Simulation summary

formula & symmetry & case & functional & N(E) within ~0.4 eV of E$_{F}$ [states/eV per atom] \\
\hline
HfZrAl$_{4}$ & F$\bar{4}$3m & $\mathrm{Sc_{Zr}}$ defect, 1 in 4 & r2SCAN meta-GGA & 0.346 \\
Mg$_{4}$Sc$_{3}$Ag & P4/mmm & $\mathrm{Cd_{Sc}}$ defect (14-fold site), 1 in 12 & r²SCAN+D3(BJ)-ATM & 0.721 \\